LAK with a full core hole on r2SCAN geometries predicts that an O atom (of a hydroxyl; neighbours Zn at 1.99 Å (which has 4 O), Zn at 1.99 Å (4 O), Zn at 1.99 Å (4 O); H at 1.033 Å; 1.03 Å from the defect) at interstitial H (charge +1; as a hydroxyl; nearest metals Zn at 2.4 Å, Zn at 2.4 Å, Zn at 2.5 Å, Zn at 2.5 Å and In at 3.0 Å) in a-InZnO (In:Zn = 1:3) (remark: such values missed their lab check; a learned potential made the glass; includes a lasting rearrangement of the glass) has an O K-edge onset energy relative to that of the same atom in the defect-free cell of 1.41 eV and an O K-edge XAS spectral centroid relative to that of the same atom in the absence of the defect of 1.32 eV. r2SCAN+rVV10 predicts that a 5-layer stack of H-MoTe2 in AbA BcB AbA CaC AbA stacking (sites lettered from the bottom, anions in capitals) has a lattice constant (fixed at the monolayer value) of 3.536 Å. r2SCAN+rVV10 predicts that the band of the Si-O stretch of OH bonded to Si (mixed with the bend of OH bonded to Si; motion of the slab's own bonds; 7 modes per cell) at the reacting site before the step O-H* + Si(nPr)(OMe)3 → O-Si(OMe)3* + C3H8 on (101)-oriented alpha-cristobalite SiO₂ with 4.9 Q3 Si-OH surface sites per nm² (1.6 nm² cell) (remark: such values missed their lab check in r2SCAN+rVV10) has a lower end of the band's harmonic frequency range of 889 cm-1, a max. harmonic freq. in the band of 956 cm-1, a harmonic IR band position for out-of-plane polarization of 927 cm-1 and a harmonic vibrational frequency (E ∥ surface) of 911 cm-1. r2SCAN+rVV10 gives an isolated Co adatom on Rh(111) under 1.5% biaxial compressive strain (remark: this method missed its lab check on metal adatoms; the slab's magnetism may be an artefact) an adatom adsorption energy E_ads (gas-phase atom as zero, negative if bound) of -3.789 eV. PBEsol on HSE06 geometries predicts that an O vacancy (charge -1; spin moment 1 μB; 1.9 Å into the amorphous ZrO2 from the interface; nearest its centre are Zr at 2.1 Å, Zr at 2.2 Å and O at 2.3 Å) in a stack of a-ZrO₂ on a-Al₂O₃ (remark: atoms' shifts narrowly missed their lab check; one small model of the interface) has a change in initial-state Al 2p binding energy caused by the defect at one atom 3.6 Å from its centre of -0.09 eV, a change in initial-state O 1s binding energy caused by the defect at one atom 3.6 Å from its centre of -0.16 eV, a change in initial-state O 1s binding energy caused by the defect at one atom 3.7 Å from its centre of -0.06 eV and a change in initial-state Zr 3d binding energy caused by the defect at one atom 3.9 Å from its centre of -0.28 eV. transition-state theory on r2SCAN+rVV10 predicts that the etch step (*C)3CH + HCl(g) → (*C)3CCl + H2(g) (HCl replacing H) on diamond(111) with one H on each top C atom (0.88 nm² cell) (remark: this method missed its lab check on barriers; the saddle may be that of another motion) has a log10(r/s⁻¹) for barrier crossing per vacant site from the gas at 1 Torr and 25 °C of -38.7, a log10(r/s⁻¹) for barrier crossing per vacant site from the gas at 1 Torr and 250 °C of -20.0, a log10(r/s⁻¹) for barrier crossing per vacant site from the gas at 1 Torr and 600 °C of -9.8, a log₁₀[k(25 °C)/s⁻¹] for reaction from the adsorbed complex of -32.9 and a log₁₀[k(250 °C)/s⁻¹] for reaction from the adsorbed complex of -13.5. DD-PBE0 on HSE06 geometries predicts that a pair made of Sn substituting for Hf and Ti substituting for Hf in monoclinic HfO₂ [P2₁/c, no. 14] (charge +1, spin 1/2, about C1 symmetry, nucleus: Sn with 7 O at 2.03 to 2.37 Å, part of the defect, 2.27 Å from the atom with the most spin) has a net spin within the atom's Voronoi cell of -0.004 electrons. r2SCAN molecular dynamics predicts that the recoil ejection of GeBr from the surface of pristine Ge(100) in the p(2×2) buckled-dimer reconstruction after an uptake of 0.8 HBr nm⁻² (kick along the outward normal to the group GeBr as a whole, which has 3 Ge-Ge bonds to the surface and whose Ge lies 2.23 Å below the highest atom, 1.28 nm² cell at 0 K) (remark: this method missed its lab check on differences between elements' cohesive energies; the threshold for a recoil of one of its atoms alone could be quite different) has a threshold recoil energy of 6.97 eV and a minimum recoil energy for ejection over the removal energy at frozen geometry of 1.39. RPBE gives Y diffusion along the Σ11 symmetric tilt grain boundary of fcc Ir with boundary plane (113) and tilt axis [11̄0] (remark: the same calculation in r2SCAN missed its lab check) a total activation energy for diffusion along [11̄0] of 3.28 eV, a total activation energy for diffusion along [332̄] of 3.88 eV, an activation energy difference relative to bulk diffusion, along the easiest direction of -0.18 eV and a difference between grain-boundary and bulk activation energies plus segregation energy (lowest-barrier direction) of -1.35 eV. PBEsol with a finer k-mesh on r2SCAN+rVV10 geometries predicts that a ferroelectric Pca2_1 Hf₀.₅Zr₀.₅O₂(001) film sandwiched between V(110) electrodes under short-circuit conditions (8 cation planes thick, ordered alloy, bcc V strained to fit the film, abrupt single-domain model, polarization counted from cubic fluorite, polarized from bottom to top, with one O moved from the film's outermost layer into the electrode at the bottom interface, one per 79 Å², neutral cell) (remark: the same calculation in r2SCAN+rVV10 missed its lab check) has an energy with that O displaced into the electrode, relative to leaving it in place of 0.75 eV. r2SCAN gives a Br interstitial in Ni₃Si [Pm3̄m, no. 221] (most stable site, Br takes a site of Si and pushes that atom out, Br next to 10 Ni, one Si atom moved from its own site to a site of Ni, host Ni displaced off the lattice sites, Br taken from HBr with release of H2) (remark: not checked against measurements; the small cell strains the interstitial, raising its energy) an energy of solution ΔE_sol (ZPE not included) of 8.30 eV and a dissolution energy including zero-point vibrational energy of 8.31 eV. DD-PBE0 on HSE06 geometries gives a pair made of F substituting for O and Y substituting for Hf in hafnon (HfSiO₄) (charge +1, spin 1/2, about Cs symmetry) a net spin magnetization summed over all F sites of 0.00 electrons, a net spin magnetization summed over all Hf sites of -0.01 electrons, a net spin magnetization summed over all O sites of 1.04 electrons, a net spin magnetization summed over all Si sites of -0.02 electrons and a net spin magnetization summed over all Y sites of -0.01 electrons.